Simulation summary

PBEsol gives L12 FePt₃ (Pm3̄m) (biaxially strained by +1.6% in the (001) plane) (remark: not the ground state; doubtful) a magnetocrystalline anisotropy (positive for an easy axis) of -0.274 meV/atom, a magnetocrystalline anisotropy per volume (positive for an easy axis) of -3.025 MJ/m³ and an orbital moment of the most magnetic element of 0.073 μB. When FePt3 (chemically disordered, Fm-3m) is measured, the magnetic anisotropy constant is 0.006 MJ/m³ (film, uniaxial Ku, disordered by ion irradiation). PBEsol gives tetragonal Fe₅Ir (P4/mmm) (remark: doubtful) a magnetocrystalline anisotropy (positive for an easy axis) of -0.101 meV/atom and a magnetocrystalline anisotropy per volume (positive for an easy axis) of -1.400 MJ/m³. PBEsol predicts that tetragonal CrAg₅P (P4/mmm) (keeping the CrPd₅P lattice) (remark: doubtful) has a magnetocrystalline anisotropy (positive for an easy axis) of -0.017 meV/atom and a magnetocrystalline anisotropy per volume (positive for an easy axis) of -0.183 MJ/m³. PBEsol predicts that tetragonal Pt₄NiHg (P4/mmm) (keeping the Pt₄NiZn lattice) (remark: doubtful) has a magnetocrystalline anisotropy (positive for an easy axis) of -0.063 meV/atom and a magnetocrystalline anisotropy per volume (positive for an easy axis) of -0.720 MJ/m³. PBEsol gives Fe2Pt7 (P-31m) (remark: doubtful) a magnetocrystalline anisotropy (positive for an easy axis) of -0.494 meV/atom and a magnetocrystalline anisotropy per volume (positive for an easy axis) of -5.492 MJ/m³. PBEsol gives tetragonal MnAu (P4/mmm) (keeping the MnPd lattice) (remark: doubtful) a magnetocrystalline anisotropy (positive for an easy axis) of -0.782 meV/atom and a magnetocrystalline anisotropy per volume (positive for an easy axis) of -8.989 MJ/m³. PBEsol predicts that Ba2CrNbO6 (Fm-3m) (remark: not the ground state) has a magnetocrystalline anisotropy (positive for an easy axis) of 0.000 meV/atom, a magnetocrystalline anisotropy per volume (positive for an easy axis) of 0.000 MJ/m³, an orbital moment of the most magnetic element of -0.036 μB, a Poisson's ratio (Hill average) of 0.245, a longitudinal speed of sound in a polycrystal of 6.867 km/s and a transverse speed of sound in a polycrystal of 3.992 km/s. N12 gives tetragonal Hf₃VCo₄ (P4/mmm) (remark: doubtful) a magnetocrystalline anisotropy (positive for an easy axis) of -0.062 meV/atom. PBEsol gives tetragonal MnPd₂Ni (P4/mmm) (remark: not the ground state; doubtful) a magnetocrystalline anisotropy (positive for an easy axis) of -0.063 meV/atom and a magnetocrystalline anisotropy per volume (positive for an easy axis) of -0.751 MJ/m³. PBEsol predicts that TaMnPd6 (P4/mmm) (remark: doubtful) has a magnetocrystalline anisotropy (positive for an easy axis) of 0.027 meV/atom and a magnetocrystalline anisotropy per volume (positive for an easy axis) of 0.297 MJ/m³. LDA gives tetragonal CoAg₂Cu₂ (I4/mmm) (biaxially strained by -1% in the (001) plane) (remark: doubtful) a magnetocrystalline anisotropy (positive for an easy axis) of 0.045 meV/atom and a magnetocrystalline anisotropy per volume (positive for an easy axis) of 0.565 MJ/m³. LDA gives Co2Pt (Cmcm) (-3.6% uniaxial strain along [100]) (remark: doubtful) a magnetocrystalline anisotropy (positive for an easy axis) of 0.347 meV/atom and a magnetocrystalline anisotropy per volume (positive for an easy axis) of 4.766 MJ/m³. PBEsol predicts that tetragonal CoNi₄ (I4/mmm) (keeping the RhNi₄ lattice) (remark: doubtful) has a magnetocrystalline anisotropy (positive for an easy axis) of 0.007 meV/atom and a magnetocrystalline anisotropy per volume (positive for an easy axis) of 0.106 MJ/m³. In experiments on unstrained Co0.2Ni0.8 (alloy, Fm-3m), the magnetic anisotropy constant is -0.0004 MJ/m³ (293 K, K1; composition in %). PBEsol gives MnCdNi2 (I4/mmm) (on the lattice of MnCdAl2) (remark: doubtful) a magnetocrystalline anisotropy (positive for an easy axis) of -0.079 meV/atom. PBEsol gives trigonal CoPt₂Cu₂ (P3̄m1) (uniaxial strain ∥ [0001]: +1.2%) (remark: doubtful) a magnetocrystalline anisotropy (positive for an easy axis) of 0.023 meV/atom and a magnetocrystalline anisotropy per volume (positive for an easy axis) of 0.285 MJ/m³. PBEsol predicts that tetragonal MnFe₃Te₄ (P4̄2m) (remark: doubtful) has a magnetocrystalline anisotropy (positive for an easy axis) of -0.119 meV/atom.